Computed values

Task: estimate the r2SCAN+rVV10 result for NaOsH2Cl8 [C2/m].
Answer: 5d-projected electron count per Os site in the occupied bands 5.7, barycentre of the filled part of the Os 5d band referenced to the valence band edge E_v -3.79 eV, 1s-projected electron count per H site in the occupied bands 0.4, barycentre of the filled part of the H 1s band referenced to the valence band edge E_v -5.52 eV, 3p-projected electron count per Cl site in the occupied bands 5.3 and barycentre of the filled part of the Cl 3p band referenced to the valence band edge E_v -2.24 eV

Q: What does r²SCAN give for SrZnAsO [P-3m1]?
A: The 2p-projected electron count per O site in the occupied bands is 5.4 and the barycentre of the filled part of the O 2p band referenced to the valence band edge E_v is -3.53 eV.

Task: estimate the r²SCAN result for Ca2Cu4GeP3 [P-4m2].
Answer: 3d-projected electron count per Cu site in the occupied bands 9.7, copper 3d band centre (filled states only, Fermi level at zero) -3.46 eV, 4s-projected electron count per Ge site in the occupied bands 1.7, germanium 4s band centre (filled states only, Fermi level at zero) -8.35 eV, 4p-projected electron count per Ge site in the occupied bands 3.1 and germanium 4p band centre (filled states only, Fermi level at zero) -3.78 eV

Q: What does r²SCAN give for Pd2AuBi [Fm-3m]?
A: The 4d-projected electron count per Pd site in the occupied bands is 9.4, the palladium 4d band centre (filled states only, Fermi level at zero) is -2.78 eV, the 5d-projected electron count per Au site in the occupied bands is 9.7, the gold 5d band centre (filled states only, Fermi level at zero) is -4.34 eV, the 6s-projected electron count per Bi site in the occupied bands is 1.8 and the bismuth 6s band centre (filled states only, Fermi level at zero) is -11.19 eV.

Task: estimate the r²SCAN result for Y3Ga2 [I4/mcm].
Answer: 4d-projected electron count per Y site in the occupied bands 1.9, yttrium 4d band centre (filled states only, Fermi level at zero) -1.53 eV, 4s-projected electron count per Ga site in the occupied bands 1.2, gallium 4s band centre (filled states only, Fermi level at zero) -6.05 eV, 4p-projected electron count per Ga site in the occupied bands 2.5 and gallium 4p band centre (filled states only, Fermi level at zero) -1.45 eV

Task: estimate the r2SCAN+U+rVV10 result for copper hydroxide fluoride [P21/c].
Answer: 3d-projected electron count per Cu site in the occupied bands 9.2, barycentre of the filled part of the Cu 3d band referenced to the valence band edge E_v -2.98 eV, 2p-projected electron count per O site in the occupied bands 5.1, barycentre of the filled part of the O 2p band referenced to the valence band edge E_v -3.79 eV, 1s-projected electron count per H site in the occupied bands 0.3 and barycentre of the filled part of the H 1s band referenced to the valence band edge E_v -6.63 eV

Task: estimate the r2SCAN+rVV10 result for Ba4AsSe3 [I4/mmm].
Answer: 5p-projected electron count per Ba site in the occupied bands 6.0, barium 5p band centre (filled states only, Fermi level at zero) -12.41 eV, 4s-projected electron count per As site in the occupied bands 1.8, arsenic 4s band centre (filled states only, Fermi level at zero) -8.85 eV, 4p-projected electron count per As site in the occupied bands 4.5 and arsenic 4p band centre (filled states only, Fermi level at zero) -0.61 eV

Q: What does r²SCAN give for La4RuRh [C2/c]?
A: The 4d-projected electron count per Rh site in the occupied bands is 8.3 and the rhodium 4d band centre (filled states only, Fermi level at zero) is -2.78 eV.

Task: estimate the r²SCAN result for La6PdGe2 [P-62m].
Answer: 4s-projected electron count per Ge site in the occupied bands 1.4, germanium 4s band centre (filled states only, Fermi level at zero) -7.95 eV, 4p-projected electron count per Ge site in the occupied bands 2.9 and germanium 4p band centre (filled states only, Fermi level at zero) -1.83 eV

Task: estimate the r²SCAN result for SrYAg2 [Amm2].
Answer: 4d-projected electron count per Y site in the occupied bands 2.1, yttrium 4d band centre (filled states only, Fermi level at zero) -1.52 eV, 4d-projected electron count per Ag site in the occupied bands 9.8 and silver 4d band centre (filled states only, Fermi level at zero) -5.19 eV

Q: What does r2SCAN+U+rVV10 give for PbMnBr6 [P-31m]?
A: The 6s-projected electron count per Pb site in the occupied bands is 2.0, the barycentre of the filled part of the Pb 6s band referenced to the valence band edge E_v is -6.64 eV, the 6p-projected electron count per Pb site in the occupied bands is 1.4, the 3d-projected electron count per Mn site in the occupied bands is 5.2, the barycentre of the filled part of the Mn 3d band referenced to the valence band edge E_v is -4.38 eV and the 4p-projected electron count per Br site in the occupied bands is 5.3.

Q: What does r2SCAN+U+rVV10 give for Rb2MnInBr6 [Fm-3m]?
A: The 4p-projected electron count per Rb site in the occupied bands is 6.0, the rubidium 4p band centre (filled states only, Fermi level at zero) is -11.79 eV, the 3d-projected electron count per Mn site in the occupied bands is 5.2, the manganese 3d band centre (filled states only, Fermi level at zero) is -4.99 eV, the 5s-projected electron count per In site in the occupied bands is 1.4 and the indium 5s band centre (filled states only, Fermi level at zero) is -4.55 eV.

Q: What does r²SCAN give for La2MgPt3Zn4 [P-4m2]?
A: The 5d-projected electron count per La site in the occupied bands is 2.4, the lanthanum 5d band centre (filled states only, Fermi level at zero) is -2.63 eV, the 4f-projected electron count per La site in the occupied bands is 0.2, the lanthanum 4f band centre (filled states only, Fermi level at zero) is -2.12 eV, the 5d-projected electron count per Pt site in the occupied bands is 9.2 and the platinum 5d band centre (filled states only, Fermi level at zero) is -3.35 eV.

Task: estimate the r²SCAN result for La2Cu7Zn3 [P2/m].
Answer: 3d-projected electron count per Zn site in the occupied bands 10 and zinc 3d band centre (filled states only, Fermi level at zero) -7.38 eV

Task: estimate the r²SCAN result for YAuSe2 [Pc].
Answer: 4d-projected electron count per Y site in the occupied bands 1.8, 5d-projected electron count per Au site in the occupied bands 9.5, barycentre of the filled part of the Au 5d band referenced to the valence band edge E_v -3.81 eV, 4p-projected electron count per Se site in the occupied bands 4.7 and barycentre of the filled part of the Se 4p band referenced to the valence band edge E_v -2.66 eV

Q: What does r²SCAN give for Ti3TaW [C2/m]?
A: The 3d-projected electron count per Ti site in the occupied bands is 2.9, the titanium 3d band centre (filled states only, Fermi level at zero) is -1.39 eV, the 5d-projected electron count per Ta site in the occupied bands is 4.1, the tantalum 5d band centre (filled states only, Fermi level at zero) is -1.82 eV, the 5d-projected electron count per W site in the occupied bands is 5.2 and the tungsten 5d band centre (filled states only, Fermi level at zero) is -1.91 eV.